DFT results

N-for-O substitution in a monoclinic HfO2(001) stack with TiN(111) electrodes on both sides, N = 6.3×10¹³ cm⁻², 1.1 Å from the electrode's outermost plane at interface 1, site with 2 Hf and 1 Ti bonds
functional: DFT-r2SCAN
remark: one site in one model; the defect moves or rebonds away from this site; only its sign was checked against measurements
electron Schottky barrier shift (positive if the effective work function rises): -0.02 eV

N on O's site in a stack of amorphous ZrO2 between TiN(001) electrodes with 5.2 more O per nm², 2.0 Å from the electrode's outer plane at interface 1, at a site bonded to 1 Ti + 2 Zr, 8.6×10¹³ per cm²
functional: DFT-r2SCAN
remark: one site in one model; only its sign was checked against measurements
electron Schottky barrier shift (positive if the effective work function rises): 0.11 eV

interstitial O in a stack of amorphous HfO2 between TaN(001) electrodes with 4.8 more O per nm², 1.9 Å from the electrode's outer plane at interface 2, 8.0×10¹³ per cm²
functional: DFT-HSE06
remark: one site in one model; includes a wider rearrangement of the stack; only its sign was checked against measurements
electron Schottky barrier shift (positive if the effective work function rises): 0.15 eV